Simulation summary

Zn$_{2}$MgO$_{3}$ (space group No. 156), Zn$_{\mathrm{i}}^{×}$ defect, 36-atom cell by PBEsol => largest host-atom relaxation distance 1.301 angstrom
β-Si$_{3}$N$_{4}$, Si$_{\mathrm{i}}^{×}$ defect, 28-atom cell by PBE => largest host-atom relaxation distance 0.274 angstrom
Al$_{2}$NP (space group No. 160), P$_{\mathrm{Al}}^{×}$ defect (4-fold site), 28-atom cell by r2SCAN => largest host-atom relaxation distance 0.204 angstrom
Ge$_{2}$SiN$_{4}$ (space group No. 122), Li$_{\mathrm{i}}^{×}$ defect, 28-atom cell by PBEsol => largest host-atom relaxation distance 0.225 angstrom
ZnGeN$_{2}$ (space group No. 166), O$_{\mathrm{i}}^{×}$ defect, 28-atom cell by PBE => largest host-atom relaxation distance 0.380 angstrom
Mn (space group No. 225), Mn$_{\mathrm{i}}^{×}$ defect, 27-atom cell by PBE (remark: doubtful) => largest host-atom relaxation distance 0.400 angstrom
ordered Ga$_{0.5}$Al$_{0.5}$N (space group No. 156), Li$_{\mathrm{i}}^{×}$ defect, 36-atom cell by PBE => largest host-atom relaxation distance 0.115 angstrom
NbP (space group No. 109), Li$_{\mathrm{i}}^{×}$ defect, 36-atom cell by PBEsol => largest host-atom relaxation distance 0.168 angstrom